| formula | symmetry | case | theory | remark | result |
|---|---|---|---|---|---|
| MnAsTe2 | R-3m | 1 + 1 superlattice | DFT-HSE06 | doubtful: it includes the strain energy of another functional's geometry | energy of formation -0.03 eV per atom |
| monoclinic Ca2AgO3 | C2/m | - | DFT-r2SCAN | - | energy of formation -2.22 eV per atom |
| rhombohedral ordered CsPbAs0.5P0.5 | R3m | 1 + 1 superlattice | DFT-r2SCAN | - | mean electron mass 0.48 electron masses |
| orthorhombic TiNi5 | Cmmm | - | DFT-PBEsol | - | density of states within about 0.4 eV of the Fermi level 1.113 states/eV per atom |
| rhombohedral RbCN | R3m | - | DFT-PBEsol | - | calculated band gap 4.68 eV |
| TiCo2Cu | P4/mmm | - | MACE-MPA-0 (machine-learned potential) | - | volume 12.0 Å³ per atom |
| monoclinic ordered SnSe0.5S0.5 | Pm | 1 + 1 superlattice | DFT-HSE06 | - | calculated band gap 0.63 eV |
| orthorhombic CsAuHgTeSe | Pmma | 2 + 2 superlattice | PET-OMat-S (machine-learned potential) | - | energy of formation -0.53 eV per atom |
| rhombohedral NbWB4 | R3m | 1 + 1 superlattice | DFT-r2SCAN | - | density 9.341 g/cm³; mean distance to the nearest neighbour 1.946 Å; lattice constant a 3.032 Å; lattice constant c 21.44 Å; mean distance from W to its 10 nearest neighbours 2.353 Å; mean distance from Nb to its 10 nearest neighbours 2.407 Å |
| rhombohedral ordered Al0.5Ga0.5N | R3m | 2 + 2 superlattice | PET-MAD-S 1.6 (machine-learned potential) | - | bulk modulus 194 GPa |
| orthorhombic MgSnO3 | Cmcm | - | MS0 | - | energy of formation -2.13 eV per atom |
| monoclinic SrNiPtGe | P2/m | 1 + 1 superlattice | PET-OMat-S (machine-learned potential) | - | shear modulus (Hill average) 28.11 GPa; Young's modulus (Hill average) 74.67 GPa; Poisson's ratio (Hill average) 0.328; longitudinal speed of sound in a polycrystal 3.684 km/s; transverse speed of sound in a polycrystal 1.862 km/s; elastic Debye temperature 224.6 K |
| orthorhombic Ti2AgAu | Pmm2 | 1 + 1 superlattice | DFT-HSE06 | - | calculated band gap 0.00 eV |
| SiP | - | 2D sheet, two layers, parallel, P over P | HSE06+D3 | - | lattice constant a 3.497 Å; mean distance to the nearest neighbour 2.253 Å; height between the outermost atoms 12.70 Å; spacing of the two layers' centres 8.340 Å |
| HfTaS2Se2 | Cm | - | rVV10 | - | volume 22.6 Å³ per atom |
| cubic Ti2FeIr | Fm-3m | - | DFT-PBEsol | - | density of states within about 0.4 eV of the Fermi level 0.682 states/eV per atom; spin polarisation near the Fermi level 44.11 %; largest spin moment on one atom 1.133 μB; magnetocrystalline anisotropy (positive for an easy axis) 0.000 meV/atom; magnetocrystalline anisotropy per volume (positive for an easy axis) 0.000 MJ/m³; orbital moment of the most magnetic element 0.007 μB |